With DFT-r2SCAN, we obtain for ScAl3O6 (Ia-3) a heat of formation of -3.3 eV atom⁻¹.